Simulation summary

Si3N4/Al0.25Ga0.75N (polar faces), N vacancy (charge +3; 5.8 Å into the Al0.25Ga0.75N from the interface at the N face (000-1) of Al0.25Ga0.75N; nearest its centre are Al at 2.4 Å, Ga at 2.4 Å and Ga at 2.4 Å) in a stack
functional: PBEsol on HSE06 geometries
remark: atoms' shifts narrowly missed their lab check; one small model of the interface
initial-state Al 2p binding-energy shift caused by the defect (one atom 2.4 Å from the defect's centre): 1.76 eV
initial-state Ga 2p binding-energy shift caused by the defect (mean over 2 atoms 2.4 Å from the defect's centre): 1.94 eV
initial-state Al 2p binding-energy shift caused by the defect (one atom 2.7 Å from the defect's centre): 0.95 eV
initial-state N 1s binding-energy shift caused by the defect (mean over 2 atoms 3.1 Å from the defect's centre, the 3rd highest in value of 3 sorts there): 1.01 eV
initial-state N 1s binding-energy shift caused by the defect (one atom 3.1 Å from the defect's centre, the 2nd highest in value of 3 sorts there): 1.21 eV
initial-state N 1s binding-energy shift caused by the defect (one atom 3.1 Å from the defect's centre, the highest in value of 3 sorts there): 1.30 eV

all-amorphous Al2O3-on-InGaZnO4 stack, O vacancy with added S (charge +4; 5.3 Å into the amorphous Al2O3 from the interface; nearest its centre are S at 0.0 Å, O at 1.6 Å and O at 1.6 Å) in a stack
functional: PBEsol on HSE06 geometries
remark: atoms' shifts narrowly missed their lab check; one small model of the interface; includes a wider rearrangement of the stack; atoms move off their sites
initial-state Al 2p binding-energy shift caused by the defect (one atom 3.2 Å from the defect's centre): 0.88 eV
initial-state Al 2p binding-energy shift caused by the defect (one atom 3.3 Å from the defect's centre): 0.93 eV
initial-state O 1s binding-energy shift caused by the defect (one atom 3.3 Å from the defect's centre): 1.84 eV
initial-state Al 2p binding-energy shift caused by the defect (one atom 3.4 Å from the defect's centre): 1.04 eV